DFT results

r2SCAN gives tetragonal CaMg3P8Si4 in P-4 a calculated band-gap energy of 1.47 eV.
rev-vdW-DF2 predicts that layered perovskite F4K2Mg has a calculated band-gap energy of 6.52 eV.
r2SCAN gives orthorhombic mercury gallium telluride HgGa2Te4 in Cmc21 a calculated band-gap energy of 0.95 eV.
r2SCAN gives RbTlC4O4 in Cm a calculated band-gap energy of 2.66 eV.
HSE06 predicts that β-P4S5 has a calculated band-gap energy of 3.17 eV.
an optimally tuned hybrid with spin-orbit coupling gives defect chalcopyrite Al2HgS4 a calculated band-gap energy of 3.79 eV.
HSE06 gives monoclinic AsGa3O6 in Pm a calculated band-gap energy of 4.34 eV.
HSE06 gives monoclinic bismuth niobium oxide BiNbO4 in C2/c a calculated band-gap energy of 3.65 eV. Experimentally, BiNbO4 (phase not stated) has a band gap of 3.5 eV.
DD-r²SCANH with spin-orbit coupling gives trigonal HMgSbSr in P3m1 a calculated band-gap energy of 2.40 eV.
HSE06 predicts that monoclinic BiI4NaO12 in Cc has a calculated band-gap energy of 4.41 eV.
HSE06 predicts that tetragonal platinum selenide PtSe in P42/mmc has a calculated band-gap energy of 0.93 eV.
HSE06 gives rhombohedral CaO4U a calculated band-gap energy of 3.80 eV.